Formula; Space group; System; Theory; Result
orthorhombic Mg3Pt2Zr; Pmc2_1; -; DFT (LDA); near-Fermi-level density of states (DOS, window half-width ≈ 0.4 eV) 0.524 states/eV per atom
Co2Ag2Cu; R3m; neutral Co-on-Ag antisite (next to 6 Ag, 3 Co and 3 Cu), 35-atom cell; DFT-r2SCAN; "near-Fermi-level density of states (DOS, window half-width ≈ 0.4 eV) 0.539 states/eV per atom; spin polarisation near the Fermi level -51.51 %; total magnetic moment per cell 28.94 Bohr magnetons; maximum local spin moment 2.077 Bohr magnetons"
ThCr2Si2-type As2BaRu2; -; neutral V_Ru defect, 25 atoms per supercell; optB88-vdW; near-Fermi-level density of states (DOS, window half-width ≈ 0.4 eV) 0.485 states/eV per atom
B1 indium monophosphide; -; Ir_In defect, 25% Ir substitution; MGGAC; near-Fermi-level density of states (DOS, window half-width ≈ 0.4 eV) 0.272 states/eV per atom
hexagonal CrMo2N4W; P-6m2; P_N defect (next to 3 Mo and 3 W), 1/16 substitution; r²SCAN+rVV10; near-Fermi-level density of states (DOS, window half-width ≈ 0.4 eV) 0.542 states/eV per atom
PdIn6; P4/mmm; neutral Pd-on-In antisite (site 3 of 3), 28-atom cell; DFT-PBEsol; near-Fermi-level density of states (DOS, window half-width ≈ 0.4 eV) 0.421 states/eV per atom
tetragonal Ag2CaZn2; I4/mmm; -; DFT-HSE06; near-Fermi-level density of states (DOS, window half-width ≈ 0.4 eV) 0.367 states/eV per atom
rhombohedral tantalum disulphide; R-3m; Bi_S defect (site 1 of 2), 1/16 substitution; mBEEF; near-Fermi-level density of states (DOS, window half-width ≈ 0.4 eV) 0.467 states/eV per atom
monoclinic PSc3Te; P2_1/m; Br_Te defect, 1/6 substitution; DFT-r2SCAN; near-Fermi-level density of states (DOS, window half-width ≈ 0.4 eV) 0.753 states/eV per atom
tetragonal PdSi3Sr; I4mm; Ge_Si defect (5-fold site), 1/27 substitution; DFT-PBEsol; near-Fermi-level density of states (DOS, window half-width ≈ 0.4 eV) 0.325 states/eV per atom
orthorhombic Nb12PtSn3; Pmmm; neutral V_Sn defect (site 1 of 2), 32 atoms per supercell; DFT-HSE06; near-Fermi-level density of states (DOS, window half-width ≈ 0.4 eV) 0.844 states/eV per atom
tetragonal Cu2InPd; P4/mmm; neutral Cu_Pd defect, 32 atoms per supercell; DFT-HSE06; near-Fermi-level density of states (DOS, window half-width ≈ 0.4 eV) 0.288 states/eV per atom
monoclinic NbO4V; C2/m; -; AM05; "near-Fermi-level density of states (DOS, window half-width ≈ 0.4 eV) 0.490 states/eV per atom; spin polarisation near the Fermi level 97.59 %; maximum local spin moment 1.735 Bohr magnetons"
Zr4CuC2N; R-3m; neutral C-on-N antisite, 32-atom cell; DFT-HSE06; near-Fermi-level density of states (DOS, window half-width ≈ 0.4 eV) 0.368 states/eV per atom
orthorhombic Al3SnV12; Pmmm; neutral Vac_Al defect (site 1 of 2), 32 atoms per supercell; DFT-r2SCAN; near-Fermi-level density of states (DOS, window half-width ≈ 0.4 eV) 1.216 states/eV per atom
monoclinic Al2Au8Y; C2/m; -; DFT-PBEsol; near-Fermi-level density of states (DOS, window half-width ≈ 0.4 eV) 0.292 states/eV per atom